TiSi (Pnma), random substitution of silicon by fluorine, 12% of Si sites, equivalent to 6.2 per 100 total lattice sites | GGA-PBEsol (remark: many defects may have changed form on relaxing) | root-mean-square displacement of the atoms from their lattice sites 0.24 Å | largest principal strain against the perfect crystal at equal volume (in any cell, uncertain by up to 2 points) 0.9 %
the aqueous conversion of [Hg(C2H3O2)2(H2O)2] (distorted seesaw, singlet, ligand bound by 2 carboxyl O) to [Hg(C2H3O2)2] (linear, singlet, ligand bound by 2 carboxyl O), balanced by liquid water; ligand, in any protonation state: acetate | LC-ωPBE-D3(BJ)/SMD//B3LYP-D4 with no outer waters (remark: not checked against measurements) | standard Gibbs energy change at 25 °C -16.6 kJ/mol